[PBEsol] interfacial diffusion of Si at the Ru(0001)/TiN(111) coincidence interface with N-terminated TiN, matched at 16:13 surface cells, rotated by 13.9°, TiN strained by 0.3% and 0.3% (remark: the same calculation in r2SCAN missed its lab check; an idealized interface): energy of the substitutional Si above the most stable state of Si there = 0.00 eV, energy of the pair of substitutional Si and a vacancy on Ru sites above the most stable state of Si there = 1.06 eV